Simulation summary

Q: What does r2SCAN+rVV10 give for the etch step CH3F(g) → CH3 (on 3 Ta) + F (on 3 Ta) (CH3F breaking its C-F bond) on adsorbate-free Ta(110) (1.23 nm² cell)?
A: The F-C separation at the saddle point (bond broken in the reaction) is 1.74 Å and the lower bound on ν‡, the imaginary frequency at the saddle point is 859 cm^-1.